First-principles data

formula  symmetry  case  functional  remark  result
Ti2TaAlIr4Ru8  Fmm2  -  MACE-MPA-0 (machine-learned potential)  without LO-TO splitting  highest Γ-point phonon frequency 262 1/cm
orthorhombic SnTi$_{3}$  -  -  PBEsol  -  formation enthalpy -0.4 eV per atom
Mo$_{2}$NbSi$_{2}$V$_{3}$  No. 25  +1% axial strain in the [010] direction  r2SCAN  -  length of lattice vector a 4.780 Å; unit-cell parameter b 4.943 Å; unit-cell edge length c 4.778 Å; density ρ 7.264 g cm⁻³; average nearest-neighbor distance 2.469 Å; shortest Mo–neighbor distance in the first coordination shell 2.457 Å
HfNbSnTi  No. 99  +1.6% equibiaxial strain in (001), other strain components zero  HISS  -  computed band gap 0.0 eV
Nb2MoRu  Fm-3m  -  LDA  -  incompressibility 259 GPa
As$_{2}$CrZr$_{6}$  No. 189  15 GPa  MS2  -  density of states within about 0.2 eV of the Fermi energy 0.712 states/eV per atom
ordered Cs$_{0.5}$Rb$_{0.5}$IO$_{3}$  No. 6  -  HSE06  -  computed direct gap E$_{g}$,dir 4.330 eV; optical transition energy (median) 10.38 eV
Ba₄Sr₆PdRh  Pmmm, #47  -  PBEsol  -  density ρ 3.788 g cm⁻³; average nearest-neighbor distance 3.384 Å; length of lattice vector a 4.406 Å; unit-cell parameter b 5.899 Å; unit-cell edge length c 21.67 Å; average nearest-neighbor distance at the 6-coordinate Rh site 2.938 Å
O$_{4}$Ru  No. 15  -  r2SCAN+D3(BJ)  -  average volume per atom 15 A^3/atom
AlB$_{2}$O$_{6}$Sr  No. 148  6 GPa  LDA  -  average volume per atom 10 A^3/atom
VRuIrSi3  Pmm2  -  OFR2  doubtful: it includes the strain energy of another functional's geometry  formation enthalpy -0.4 eV per atom
InN$_{2}$Zr  No. 74  -  PBEsol  -  average volume per atom 12 A^3/atom
L12 Ni$_{3}$Pt  No. 221  ferromagnetic  HSEsol  -  computed band gap 0.0 eV
BiO$_{6}$Ru$_{2}$  No. 162  +1% equibiaxial strain in (0001)  r2SCAN  -  optical reflectance for 589 nm light 16.55 %; refractive index at a wavelength of 589 nm 2.172; imaginary refractive index (589 nm) 0.590; refractive index at a wavelength of 193 nm 2.120; imaginary refractive index (193 nm) 1.786
ordered Sn$_{0.5}$Ge$_{0.5}$S  No. 123  -  rVV10  -  formation enthalpy -0.5 eV per atom
Ta11Mo  Immm  -  PBEsol  -  lowest zone-center optical phonon frequency (negative if imaginary) 87.34 1/cm
O$_{6}$PtSr$_{2}$Ti  No. 225  -  PET-OMAD-S (machine-learned potential)  -  average volume per atom 12 A^3/atom
Fe$_{2}$NiSn  No. 123  at the lattice parameters of Ir$_{2}$NiSn  r2SCAN  -  lowest zone-center optical phonon frequency (negative if imaginary) 86.92 1/cm
Y3Ni2ZnAl3  P-62m  -  PBEsol  -  density of states within about 0.2 eV of the Fermi energy 0.551 states/eV per atom
Mo4SSe3Te4  Cm  -  revTPSS  doubtful: it includes the strain energy of another functional's geometry  formation enthalpy -0.5 eV per atom
BaAg₂SnSi  I4mm, #107  -  LDA  -  average volume per atom 23 A^3/atom
ordered AlTa$_{0.5}$Nb$_{0.5}$O$_{4}$  No. 3  -  MACE-MPA-0+D3(BJ) (machine-learned potential)  -  average volume per atom 10 A^3/atom
S$_{8}$Sn$_{3}$Ta  No. 164  -  r2SCAN+D3(BJ)  -  length of lattice vector a 3.587 Å; unit-cell edge length c 23.74 Å; density ρ 4.982 g cm⁻³; average nearest-neighbor distance 2.540 Å; shortest Ta–neighbor distance in the first coordination shell 2.511 Å; longest Ta bond length in the first coordination shell 2.511 Å
Cd2STe  Pmc21  -  Stillinger-Weber (force field)  -  Voigt–Reuss–Hill shear modulus 26.94 GPa; Hill Young's modulus E$_{H}$ 68.41 GPa; Voigt-Reuss-Hill Poisson ratio ν$_{VRH}$ 0.270; longitudinal acoustic velocity (polycrystalline average) 3.946 km s⁻¹; transverse elastic wave velocity in the polycrystal 2.216 km s⁻¹; θ$_{D}$ from the mean sound velocity 238.7 K
Nb3Mo3PbGe  R3  -  HISS  -  density of states within about 0.2 eV of the Fermi energy 0.318 states/eV per atom
Pd$_{2}$PtYb  No. 123  +1.6% equibiaxial strain in (001), other strain components zero  LDA+SOC  doubtful: the average over energy may be far from the value at the Fermi level itself, and can even change the other way  density of states within about 0.2 eV of the Fermi energy 4.470 states/eV per atom
ordered NbCoSi$_{0.5}$Ge$_{0.5}$  No. 115  -  PBEsol  -  formation enthalpy -0.6 eV per atom
HfInPd$_{2}$  No. 123  +1.6% equibiaxial strain in (001)  MACE-MPA-0 (machine-learned potential)  without LO-TO splitting  highest Γ-point phonon frequency 150 1/cm
Mg2Zn5Se2Te5  R3m  -  PBEsol  -  directionally averaged hole effective mass (harmonic mean) 0.254 m₀
Cu$_{2}$HfK$_{2}$S$_{4}$  No. 12  -  r2SCAN  -  computed direct gap E$_{g}$,dir 0.290 eV
CoMo$_{5}$Nb$_{6}$  No. 71  -  PET-OMat-S (machine-learned potential)  -  average volume per atom 17 A^3/atom
BrCdClFK  No. 1  -  LC-ωPBE  doubtful: it includes the strain energy of another functional's geometry  total energy with respect to the Pm configuration with 57% unlike-atom pairs 0.089 meV atom⁻¹